DFT results

HSE06-D3(BJ)//r2SCAN+rVV10 run on amorphous SiO2 film surface with an areal OH density of 4.1/nm², reaction O-H* + MoF6 → O-MoF5* + HF at a full inhibitor layer of acetic acid (bound by AcOH + OH* → C2H3O2* + H2O; 3.4 per nm²), 1.45 nm² supercell (remark: not checked against measurements; one patch of a glass that a learned potential made; the slab has a lower form) finished: apparent barrier (transition state vs. separated reactants) = 1.86 eV, barrier height measured from the adsorbed state = 2.22 eV, ΔE, separated reactants → adsorbed products = 1.36 eV, ΔE, separated reactants → separated products = 1.02 eV